Computed values

tetragonal Rh5TaSc2B2 [P4/mbm]
functional: r2SCAN meta-GGA
formation energy: -0.85 eV per atom

monoclinic GdRbP4O12 [P21/c]
functional: r2SCAN meta-GGA
formation energy: -2.66 eV per atom

Ca2Ni4CuGe3 [P-4m2]
functional: r2SCAN meta-GGA
formation energy: -0.44 eV per atom

KInW2O8 [P-3m1]
functional: r2SCAN meta-GGA
formation energy: -2.24 eV per atom

orthorhombic WTaRbO6 [Imma]
functional: r2SCAN meta-GGA
formation energy: -2.69 eV per atom

Cu2FeBr4 [I-42m]
functional: r²SCAN+U+rVV10
formation energy: -0.47 eV per atom

YCo2Ge2 [I4/mmm]
functional: r2SCAN meta-GGA
formation energy: -0.56 eV per atom

monoclinic UPmCs2Se4 [P2/m]
functional: r²SCAN+rVV10
formation energy: -1.83 eV per atom

monoclinic CuY6Se5 [C2/m]
functional: r2SCAN meta-GGA
formation energy: -1.76 eV per atom

antifluorite SnMg2 [Fm-3m]
functional: r2SCAN meta-GGA
formation energy: -0.26 eV per atom
measured: formation enthalpy = -80.4 kJ/mol (298 K, derived from thermodynamic data)

Sr4Ga3Al [Pmm2]
functional: r2SCAN meta-GGA
formation energy: -0.41 eV per atom

monoclinic NiCaBaF7 [P21/c]
functional: r²SCAN+U
formation energy: -3.29 eV per atom

tetragonal Ag2RuSc3 [P4/mmm]
functional: r2SCAN meta-GGA
formation energy: -0.43 eV per atom

triclinic PbHCl3 [P-1]
functional: r²SCAN+rVV10
formation energy: -1.06 eV per atom

Sr3LaTi4O12 [Amm2]
functional: r²SCAN+U
formation energy: -3.50 eV per atom

triclinic C14H28CuN2O12S2 [P-1]
functional: r²SCAN+rVV10
formation energy: -0.57 eV per atom

tetragonal Pt2Ir2La2P3 [I-4m2]
functional: r2SCAN meta-GGA
formation energy: -1.26 eV per atom

La2Ti3O9 [P-1]
functional: r2SCAN meta-GGA
formation energy: -3.53 eV per atom

rhombohedral Pu3CeNa3S8 [R-3m]
functional: r²SCAN+rVV10
formation energy: -1.92 eV per atom

rhombohedral ZnRb2GeCl6 [R-3]
functional: r²SCAN+rVV10
formation energy: -1.65 eV per atom

rhombohedral SrS2O6 [R3]
functional: r²SCAN+rVV10
formation energy: -1.89 eV per atom

LiLaPaN3 [Cmcm]
functional: r2SCAN meta-GGA
formation energy: -1.54 eV per atom

triclinic BiLiBO3 [P-1]
functional: r2SCAN meta-GGA
formation energy: -1.98 eV per atom

rhombohedral CuPd2Co [R3m]
functional: r2SCAN meta-GGA
formation energy: 0.03 eV per atom

triclinic CuTb2Ge4O12 [P-1]
functional: r²SCAN+U
formation energy: -2.38 eV per atom

orthorhombic Ac2NBr3 [Ibam]
functional: r²SCAN+rVV10
formation energy: -2.22 eV per atom

monoclinic Sn2LiNa3O6 [C2/m]
functional: r2SCAN meta-GGA
formation energy: -1.95 eV per atom

triclinic C7H7Cl2NO2S [P-1]
functional: r²SCAN+rVV10
formation energy: -0.27 eV per atom

HfRhSn [P-62c]
functional: r2SCAN meta-GGA
formation energy: -0.77 eV per atom

monoclinic LaBaBr5 [C2/c]
functional: r²SCAN+rVV10
formation energy: -2.40 eV per atom

LiAu5 [Cmmm]
functional: r2SCAN meta-GGA
formation energy: -0.25 eV per atom

monoclinic C8H7NS [P21]
functional: r²SCAN+rVV10
formation energy: 0.05 eV per atom